Calculated properties

compound, system, functional, defect bond length d_O-Si from a single-k-point calculation in the 64-site supercell [Å], defect bond length d_Al-O from a single-k-point calculation in the 64-site supercell [Å]
silicon (Si), "aluminum–oxygen defect pair (Al(Si)–O(i)), q = -1, point group C1, approximately Cs", HSE06 at r²SCAN's lattice, 1.593, 1.700